Simulation summary

lone Rh ad-atom on Pt(111) by transition-state theory on r²SCAN+rVV10 (remark: this method missed its lab check on barriers) → per-path rate constant for hopping in the lowest-barrier direction at 25 °C 2.8e+09 s⁻¹, per-path rate constant for hopping in the lowest-barrier direction at 100 °C 1e+10 s⁻¹, per-path rate constant for hopping in the lowest-barrier direction at 250 °C 4.5e+10 s⁻¹
decomposition of OH* to H* and O* on the (110) surface of Mo3Si, Si-terminated and precovered with 11.8 O per nm², 1.35 nm² cell by r²SCAN+rVV10//rev-vdW-DF2 (remark: the same calculation in rev-vdW-DF2 missed its lab check on clean surfaces' barriers; the surface itself rearranges; the layer has a lower arrangement that the search missed; the layer rearranges into a higher form than its reference, and a lower one may exist) → activation energy (Ea) relative to the adsorbed reactant state 1.34 eV
low-cristobalite SiO2(101) with 4.9 single silanol groups per square nanometre, reaction O-Ni(dmamp)* + H2O → O-Ni(OH)* + Hdmamp (co-reactant's ligand exchange; following O-H* + Ni(dmamp)2 → O-Ni(dmamp)* + Hdmamp; the grafted Ni is bonded to one O and one OH of the surface; dmamp = 1-dimethylamino-2-methyl-2-propoxo), 1.63 nm² cell by ωB97M-V//r²SCAN+rVV10 (remark: r2SCAN+rVV10 missed its lab check on barriers; a lower path may exist; a spin crossing wasn't calculated; the reference surface isn't in its lowest form; the reference surface relaxed to a lower form) → activation barrier from the adsorbed state 0.52 eV, ΔE‡_rev (adsorbed products) 0.30 eV, overall activation energy, largest rise from any state to a later one, with desorption included 1.68 eV
Zn substituting for Al at the Σ3 (112)[1-10] symmetric tilt grain boundary in IrAl with the CsCl structure, one solute atom per 0.88 nm² by DFT-PBEsol (remark: not checked against measurements) → solute-induced change in the work of separation per solute atom in the Rice-Wang model, lowest-energy site on either fracture surface (negative = embrittling) 0.23 eV
(OH + H)/Si(100)-(2×1) at one pair per dimer with all OH along the same edge of the row, reaction O-H* + O-Zr(C5H5)(NMe2)2* → (O)2Zr(C5H5)(NMe2)* + HNMe2 (later ligand exchange; following O-H* + ZrCp(NMe2)3 → O-Zr(C5H5)(NMe2)2* + HNMe2; the grafted Zr is bonded to one O of the surface), 1.18 nm² cell by HSE06-D3(BJ)//r²SCAN+rVV10 (remark: its k-points omit Γ, so the gap may be too wide; may be largely strain) → computed HOMO–LUMO gap of the thin slab after reaction (including surface states, any gaseous by-product removed) 1.97 eV, highest occupied level of the slab relative to the vacuum level after the reaction and removal of any gaseous product -4.73 eV, slab LUMO energy relative to vacuum after the reaction step (any gaseous product removed) -2.77 eV
3C-SiC (space group F-43m), Ag on Si's site, 3C polytype, charge 0, spin 3/2, about Td symmetry, nucleus: Si with 4 C at 1.85 to 1.89 Å, 3.12 Å from the atom with the most spin, mean of 12 alike by DFT-HSE06 (remark: the isotropic part lacks core polarization) → ²⁹Si A-tensor principal component of least magnitude 5.59 MHz, ²⁹Si principal hyperfine coupling constant (intermediate in magnitude) 6.15 MHz, largest-magnitude principal value of the ²⁹Si hyperfine tensor 6.33 MHz
amorphous InZnO_x (In/Zn = 2/1), Zn atom (bonded to 4 O; 3.92 Å from the defect) at an O vacancy holding one H (charge -1; as H on metal; the missing O was bonded to 2 In and 1 Zn; nearest metals In at 1.4 Å, In at 2.0 Å, Zn at 3.1 Å, Zn at 3.2 Å and In at 3.7 Å) by DFT-r2SCAN (remark: not checked against measurements; a learned potential made the glass; metals trap two of the electrons, and in HSE06 such forms are almost never as stable as charge +1; includes a lasting rearrangement of the glass; without the cell's charged background, about 0.2 eV higher per unit of positive charge; with the core hole its sign may differ) → initial-state contribution to the Zn 1s binding energy shift from the average over Zn atoms in the defect-free film -0.08 eV, initial-state zinc 1s core-electron binding energy minus that of the same atom without the defect -0.06 eV
bare m-HfO2(001) surface, surface Hf atom (bonded to 6 O, and to Cl of the adsorbate; 1.0 Å below the adsorbate-free surface's top heavy atom) beside reacted Si2Cl6 (split into Cl4Si2 (on O) and 2 × Cl (on Hf)), coverage 0.95 per nm² by r²SCAN ΔSCF on r²SCAN+rVV10 geometries (remark: its lab check passed, but had no case like this; the surface is metastable, as it has a lower form; its calibration, in a metal, may not carry over; other products may be lower; less sure for a transition metal in a compound) → binding energy Eb of the hafnium 4f7/2 level with respect to the vacuum level of the surface without adsorbates (calibrated to one measured line) 22.26 eV
(2×1)-reconstructed Ge(100) surface with each dimer atom capped by a single H, etch step (*Ge)2GeI2 + HI(g) → (*Ge)GeI3 + *GeH (HI breaking the Ge-Ge back bond; once the site has reacted with 1 HI), 1.28 nm² cell by r²SCAN+rVV10 (remark: not checked against measurements) → ΔE_ads prior to reaction (< 0 when bound) -0.25 eV, product energy minus the sum of the isolated reactant energies -0.44 eV
In–P bond cleavage in In(OH)2(H2O)-PH2 (InP cluster model) by acetic acid in aqueous solution, 3 further explicit waters, etchant at 1 mol/L, a path on which the metal first binds the new group by ωB97M-V/C-PCM//B3LYP-D4 (remark: this method missed its lab check; includes the metal's uptake of water; the metal may hold too few waters) → free energy of the pre-reaction complex with respect to the isolated reactants at 25 °C -28.6 kJ/mol, ΔG of TS1 for In-O bond formation at 25 °C with respect to the separate reactants -17.0 kJ/mol, ΔG for forming the first intermediate, with the bond unbroken and a new non-water ligand on the metal, from the separate reactants at 25 °C -44.0 kJ/mol, ΔG of TS2 vs. separated reactants (In–O formation, 25 °C) -48.6 kJ/mol, free energy of intermediate 2, with the bond unbroken and a new non-aqua ligand on the metal centre, relative to the isolated reactants at 25 °C -57.5 kJ/mol, TS3 free energy referenced to the free reactants (H transfer, 25 °C) 38.2 kJ/mol
W replacing Zn near the interface of an amorphous HfO2 layer on amorphous InGaZn4O7, 2.7 Å into the amorphous InGaZn4O7 from interface 1 by HISS (remark: one site in one model; shallow levels aren't counted; includes a wider rearrangement of the stack) → charge state stable throughout the band gap of amorphous InGaZn4O7 4 e
organosilicate glass (SiCOH) with CH2 as a quarter of its bridges (modelled as Si32C16O48H32), reaction Si-C + CH3OH → Si-OCH3 + H-C of one molecule with one Si-C bond, at one 1.86 Å bond picked for a low transition state, with the attacked Si bonded to 3 O and 1 C, and the leaving C to 2 H and 2 Si at angles of 110°, 110° and 112° to the bond by PBE0-D3(BJ) on r²SCAN+rVV10 geometries (remark: barely checked against measurements; the glass is a bond-switching model; probably about 0.2 eV too low, to judge by coupled cluster on molecules) → transition-state energy relative to the gas-phase molecule and pristine glass 1.34 eV, transition-state energy above the molecule's lowest state beside the bond 1.81 eV
the reaction Ir(C2H4)2Cp(g) + 2 H2(g) → Ir(s) + 5/6 CpH(g) + 11/6 C2H4(g) + 7/6 CH4(g) by ωB97M-V with measured sublimation enthalpies (remark: this method missed its lab check) → reaction enthalpy ΔH at T = 298 K -1.22 eV
reactant complex of the gas-phase insertion MoCp2Cl2 + SiCl2 → Mo(SiCl3)Cp2Cl, singlet by ωB97M-V//ωB97X-D3(BJ) (remark: not checked against measurements) → enthalpy change from the free reactants at 298 K -86.6 kJ/mol
VSi2 (space group P6222, #180), B-vacancy pair (B_i–v_V), in a hole beside the vacant site by PBEsol + defect scattering theory (remark: not checked against measurements; only the initial slope, as a whole at.% may add far less) → average residual resistivity per at.% over crystal directions, dilute limit 78.9 μΩ cm per at.%
amorphous In-Ga oxide (In:Ga = 3:1), O atom (bonded to 2 In and 1 Ga; 3.58 Å from the defect) at interstitial H (charge -1; as H on metal; nearest metals In at 1.8 Å, In at 2.0 Å, Ga at 2.9 Å, In at 3.1 Å and In at 3.3 Å) by DFT-r2SCAN (remark: such values missed their lab check; a learned potential made the glass; usually not the lowest form at this charge) → ¹⁷O C_Q 5.28 MHz, quadrupole asymmetry parameter η 0.64
tetragonal SrTiO3 (space group I4/mcm), vacancy of Ti, net spin 1 μB at charge -1 and 0 μB at charge -2, in a metastable form at charge -2 by HSE06 + one-dimensional multiphonon theory (remark: one charge is never the lowest (negative U); depends on the cell's size; may include a distortion of the host itself; other routes probably dominate; such values missed their lab check badly, and real capture can be far faster) → σn(T = 300 K) for direct multiphonon capture of an electron at a defect of charge -1 1.1e-16 cm², σn(T = 150 K) for direct multiphonon capture of an electron at a defect of charge -1 1.6e-16 cm², σn(T = 450 K) for direct multiphonon capture of an electron at a defect of charge -1 8e-17 cm², nonradiative electron capture coefficient at room temperature, direct multiphonon emission, for a center initially in charge state -1 1.2e-09 cm³/s, thermal activation energy of σn near 300 K, electron capture at q = -1 -0.02 eV
Ga-vacancy defect near the interface of a pseudomorphically strained Al0.25Ga0.75N epilayer on GaN(0001), 4.2 Å into the Al0.25Ga0.75N from interface 1, the Ga face, (0001), of GaN against Al0.25Ga0.75N, at a site bonded to 4 N by DFT-r2SCAN (remark: one site in one model; the defect moves or rebonds away from this site; not converged with the cell's size; the same calculation in HSE06 missed its lab check) → Hubbard U of the defect level, U_eff, with q = +3 as the middle charge state 0.87 eV
(Mg, Zr) co-doped layered hexagonal AlN with 16.7% Mg and 16.7% Zr on the cation sites, layers held flat, clamped to the wurtzite phase's (0001) plane at 0% biaxial strain, one quasi-random Al32Mg8Zr8N48 cell by DFT (LDA) (remark: not checked against measurements) → relative energy (wurtzite film = 0) 217.7 meV per formula unit
AlN, Sc-Sc pair (Sc_Al–Sc_Al), in its lowest form at each charge by DFT-r2SCAN (remark: not checked against measurements) → lowest principal elastic dipole moment at charge 0 (positive sign: defect expands the lattice) 12.0 eV, median of the three elastic dipole tensor eigenvalues for the defect with charge 0 (positive when the crystal tends to expand) 21.7 eV, largest eigenvalue of the defect force-dipole tensor at charge 0 (positive when the defect expands the lattice) 22.1 eV
normal spinel Al2MgO4, substitutional Y impurity at the Al site by DD-RSH-CAM → free-to-bound emission linewidth at room temperature (electron capture in charge state +1) 0.83 eV
Ni2Si (space group Pnma, #62), W dissolved, rich limits set by the pure elements or spontaneous vacancies, ignoring other compounds by RPBE on r²SCAN geometries (remark: the same calculation in r2SCAN missed its lab check) → activation energy for Ni-vacancy-mediated diffusion at equilibrium under Ni-rich conditions, referenced to the most stable site 2.79 eV, activation energy for Ni-vacancy-mediated diffusion at equilibrium under Si-rich conditions, referenced to the most stable site 1.86 eV
α-quartz GeO2 (space group P3121), Mg on Ge's site, net spin 1 μB at charge -1 and 0 μB at charge -2 by DFT-r2SCAN (remark: from an extrapolated curve; such barriers missed their lab check, and real ones can be far lower) → classical barrier to hole trapping by the defect in charge state -2, from configuration-coordinate curves 1.47 eV
nitrogen dangling bond with two Al neighbours and one Ga neighbour plus an added F atom, near the interface of SiO2 grown on the polar faces of Al0.25Ga0.75N, 1.0 Å into the Al0.25Ga0.75N from interface 2, the N face, (000-1), of Al0.25Ga0.75N against SiO2 by DFT-r2SCAN (remark: one site in one model; the site was built around H, so may be tight; a lower structure may be missing; not checked against measurements) → F passivation (binding) energy vs. interstitial F at 4.8 Å depth in Al0.25Ga0.75N, EF − E_VBM = 0 in Al0.25Ga0.75N, positive if bound 2.15 eV
Bi adatom on bare InP(110) by transition-state theory on rev-vdW-DF2 with r²SCAN+rVV10's prefactor (remark: the same calculation in r2SCAN+rVV10 missed its lab check on barriers) → site-to-site jump frequency per path along the second-easiest direction at 25 °C 4.8e-06 s⁻¹, site-to-site jump frequency per path along the second-easiest direction at 100 °C 0.017 s⁻¹, site-to-site jump frequency per path along the second-easiest direction at 250 °C 200 s⁻¹, site-to-site jump frequency per path along the second-easiest direction at 400 °C 35000 s⁻¹
reaction Rh(C2H4)2(acac)* → Rh(CH3C(O)CHC(CH2)O)(C2H4)2* + H* on Rh(111) precovered with 6.4 CH3 per nm², 1.57 nm² cell, acac: acetylacetonate by rev-vdW-DF2 (remark: the barrier may be too high, as the path starts above the reactants' lowest state) → C-H bond length in the transition state (breaking bond) 1.38 Å, imaginary frequency of the transition state (magnitude, rigid slab) 591 cm^-1, net Bader charge of the adsorbate at the transition state -0.16 e, zero-point energy contribution to the forward activation barrier -0.16 eV
GaAs, substitutional Mn impurity at the Ga site, charge 0, spin 2, about C3v symmetry, nucleus: As with 3 Ga at 2.43 to 2.44 Å and 1 Mn at 2.50 Å, 2.5 Å from the atom with the most spin, mean of 3 alike by r²SCAN on HSE06 geometries → quadrupole coupling constant e²qQ/h of ⁷⁵As -82.8 MHz, ∫(ρ↑ − ρ↓) dV over the atom's Voronoi cell -0.014 electrons
interstitial B near the a-Al2O3/a-InGa3Zn2O8 interface, 1.4 Å into the amorphous InGa3Zn2O8 from interface 2, bonded to 4 O at charge +3, bonded to 1 Ga + 2 O at charge +1 by HISS (remark: one site in one model; includes a wider rearrangement of the stack; the defect moves or rebonds away from this site; not converged with the cell's size; an unsure charge correction; its depth differs with its charge; the same calculation in HSE06 missed its lab check) → Hubbard U of the defect level, U_eff, with q = +2 as the middle charge state -4.22 eV
amorphous InGaZnO4 of low density (4.75 g/cm³), O atom (neighbours Ga at 1.83 Å (which has 4 O), Ga at 1.87 Å (4 O), Zn at 2.06 Å (4 O)), defect-free, quenched sample 5, 1 eV broadening, energy scale calibrated to ZnO's measured peak by r²SCAN with a full core hole (remark: such values missed their lab check; a learned potential made the glass) → onset energy of the oxygen K-edge NEXAFS spectrum at the 0.25 Mb level 532.27 eV, spectral centroid Ec of the oxygen K-edge absorption in the range 528 to 548 eV 538.45 eV, position of the 1st of 3 absorption peaks at the O K edge 535.0 eV, photon energy of O K-edge absorption peak 2 of 3 537.5 eV, O K-edge photoabsorption peak location (no. 3 of 3) 540.0 eV
bare monoclinic ZrO2(-111), O atom (bonded to C, and to Zr of the surface; O-C 1.29 Å, O-surface Zr 2.16 Å) of intact adsorbed CoCp(CO)2, coverage 0.75 per nm² by r²SCAN ΔSCF on r²SCAN+rVV10 geometries (remark: its lab check passed, but had no case like this) → initial-state O 1s chemical shift referenced to the substrate signal 0.26 eV
reactant complex of the gas-phase ligand exchange Ir(CH2CHCHCH2)Cp + AlCl3 → Ir(CH2CHCHCH2)Cl + AlCpCl2, singlet by PBE0-D3(BJ)//ωB97X-D3(BJ) (remark: not checked against measurements) → enthalpy change from the free reactants at 298 K -136.1 kJ/mol
IrSi (space group Pnma, #62), Zn diffusing by the vacancy mechanism, on Si's site, paired with a vacancy of Si, axes b < a < c by optB86b-vdW on r²SCAN geometries (remark: not checked against measurements; activation energies built on it missed their lab check) → activation energy for migration in the [010] direction 0.97 eV, upper-bound activation energy for migration in three dimensions 1.66 eV, highest saddle-point energy for solute jumps, relative to the most stable solute–vacancy pair 0.52 eV